First-principles data

Calculations on F on N's site next to P on N's site in wurtzite GaN [P63mc] (charge +1, spin 1/2, about C1 symmetry, nucleus: Ga with 3 N at 1.94 Å and 1 P at 2.25 Å, 3.6 Å from the atom with the most spin) with HSE06 (remark: this charge is never the stable one) yield a C_Q(⁶⁹Ga) of 5.23 MHz, a quadrupolar asymmetry parameter η_Q of 0.36, a Voronoi atomic spin population ρ of 0.009 electrons, a local s-channel spin population (PAW-sphere projection) of 0.002 electrons, a p-projected spin magnetization within the atom's PAW sphere of 0.003 electrons and a d-projected spin magnetization within the atom's PAW sphere of 0.001 electrons.